Li₃Sb(111)/rhombohedral Al₂O₃(0001) | r2SCAN+rVV10 | work of separation: 2.24 J/m² | shortest distance across: 2.01 Å | interface dipole: 0.256 eV
RbLaO₂(101̄4)/SnO₂(100) | r2SCAN+rVV10 | work of separation: 0.481 J/m² | shortest distance across: 2.78 Å | interface dipole: -2.18 eV
HoMg(100)/VN(100) | r2SCAN+rVV10 | work of separation: 2.54 J/m² | shortest distance across: 2.25 Å | contact potential: -0.651 eV
PdSi(101)/KErS₂(101̄4), lattice match 2 | r2SCAN+rVV10 (remark: this method failed a lab check: work of separation) | work of separation: 0.941 J/m²
BaMg₂P₂(0001)/ZnGeO₃(0001) | r2SCAN+rVV10 | work of separation: 1.43 J/m² | shortest distance across: 2.11 Å | interface dipole: -0.0364 eV
TlBr(100)/MoSe₂(0001) | r2SCAN+rVV10 | work of separation: 0.247 J/m² | shortest distance across: 3.38 Å | interface dipole: -0.192 eV
bcc W(110)/Mo₂N(001), lattice match 3 | r2SCAN+rVV10 | work of separation: 4.32 J/m² | shortest distance across: 2.11 Å | contact potential: 1.25 eV
Ag(001) deposited on TiAl-ended Ti₃AlN(001) | r2SCAN+rVV10 | work of separation: 2.40 J/m² | work of adhesion (at most twice the metal's surface energy): 2.40 J/m² | contact angle: 31.5 degrees | spacing: 2.26 Å
InN(101̄0)/PdS₂(001) | r2SCAN+rVV10 | work of separation: 0.662 J/m² | shortest distance across: 1.67 Å | interface dipole: -0.419 eV
TiSi₂(111) (Fddd)/MgAg(100), lattice match 4 | r2SCAN+rVV10 | work of separation: 1.84 J/m² | shortest distance across: 2.46 Å | contact potential: 0.290 eV
C2/c Cu6Sn5(100) on P42/nmc HfO2(100), fit 2 | r2SCAN+rVV10 (remark: this method failed a lab check: work of separation) | work of separation: 0.849 J/m²
LaSe(100)/HfMo₂(100) | r2SCAN+rVV10 | work of separation: 1.97 J/m² | shortest distance across: 2.56 Å | contact potential: -1.39 eV
Pbcn AlTaO4(001) on P42/mnm GeO2(100) | r2SCAN+rVV10 | work of separation: 2.73 J/m² | shortest distance across: 1.85 Å | interface dipole: -1.23 eV
F-43m InAs(110) on P63/mmc BaAgSb(10-10) | r2SCAN+rVV10 | work of separation: 0.490 J/m² | shortest distance across: 2.48 Å | interface dipole: 0.641 eV
Mg(101̄0)/Mo₂C(010) | r2SCAN+rVV10 | work of separation: 3.07 J/m² | shortest distance across: 2.10 Å
I-43m Li3NbO4(100) on Fd-3m CoAl2O4(100) | r2SCAN+rVV10 | work of separation: 1.16 J/m² | shortest distance across: 1.79 Å | interface dipole: -0.291 eV
Sb₂S₃(100)/AlInAs₂(001) [zincblende (100)] | r2SCAN+rVV10 | work of separation: 0.323 J/m² | shortest distance across: 2.67 Å | interface dipole: -0.448 eV
hexagonal ZnS(101̄0) [4H polytype]/AlNbO₄(001) | r2SCAN+rVV10 | work of separation: 0.554 J/m² | shortest distance across: 2.05 Å | interface dipole: 0.655 eV
HfS₂(0001)/Rb₂Se(111) | r2SCAN+rVV10 | work of separation: 0.275 J/m² | shortest distance across: 3.23 Å | interface dipole: 2.11 eV
Sn(100)/ZrSi(010), lattice match 4 | r2SCAN+rVV10 | work of separation: 1.41 J/m² | shortest distance across: 2.71 Å | contact potential: -0.400 eV
Ca(110)/YScO₃(001), lattice match 2 | r2SCAN+rVV10 (remark: this method failed a lab check: work of separation) | work of separation: 1.39 J/m²
HoAs(100)/MgF₂(100) | r2SCAN+rVV10 (remark: this method failed a lab check: work of separation) | work of separation: 0.628 J/m²
Na(110)/LiGa(110) | r2SCAN+rVV10 | work of separation: 0.943 J/m² | shortest distance across: 2.85 Å | contact potential: -1.20 eV
YB₄(100)/Cu₂GeTe₃(010), lattice match 3 | r2SCAN+rVV10 | work of separation: 1.74 J/m² | shortest distance across: 1.98 Å | contact potential: -0.940 eV